Computed values

Calculations on V₃CrGa₂C₂ (P3m1, #156) with r2SCAN (remark: metallic, and in good metals electrons carry most of the heat) yield a bulk over shear modulus of 1.36, a longitudinal sound speed of 7.16 km/s, a transverse sound speed of 4.37 km/s, a mean sound speed of 4.82 km/s, a Debye temperature of 632 K and a minimum lattice thermal conductivity of 1.7 W/(m K).